* WMo2S3Te3 (No. 8), freestanding sheet, 1 ML: HISS (remark: doubtful) ionization potential 6.50 eV
* Ca5As4P4 (No. 12), (010) surface, 18.1 Å thick layer: GGA-PBEsol ionization potential 3.70 eV
* iron(II) carbodiimide (FeCN2) (No. 194), (11-20) surface, 4.6 Å thick layer: HSE06 (remark: not the ground state) ionization potential 5.04 eV
* Hg4ZnSe2Te3 (No. 160), (11-20) surface, 6.6 Å thick layer: GGA-PBEsol ionization potential 5.10 eV